DFT results

| Compound | Space group | System | Functional | Remark | Surface energy [J/m²] |
|---|---|---|---|---|---|
| BiIn₂NiPd(11-20) | P3m1, #156 | 4.5 Å film | r2SCAN | - | 0.63 |
| AgCl | P42/mnm | (110) surface, 17.5 Å film | PBEsol | doubtful: the cells may differ in a second way, such as a distortion that only some of them made, so their differences needn't come from the stated change | 0.07 |